{"formula": "amorphous phase of In-Ga-Zn-O with 2:1:3 cation stoichiometry", "case": "Zn atom (bonded to 4 O; 2.66 Å from the defect) at interstitial H (charge -1; as H on metal; nearest metals Zn at 1.7 Å, Zn at 1.7 Å, Zn at 2.6 Å, Zn at 2.7 Å and Zn at 3.0 Å)", "xc": "DFT (r2SCAN)", "remark": "not checked against measurements; a learned potential made the glass; usually not the lowest form at this charge; includes a lasting rearrangement of the glass; without the cell's charged background, about 0.2 eV higher per unit of positive charge; with the core hole its sign may differ", "initial-state Zn 1s binding-energy shift (relative to its element's mean in the defect-free film) [eV]": -0.38, "initial-state Zn 1s binding-energy shift (relative to the same atom without the defect) [eV]": 0.09}
{"formula": "ruthenium metal", "sg": "#225", "case": "under (110)[11̄0] shear, all other stress components relaxed", "xc": "DFT (r2SCAN)", "remark": "not checked against measurements; in r2SCAN an instability sets in before the peak", "engineering shear strain at the peak stress [%]": 26.4}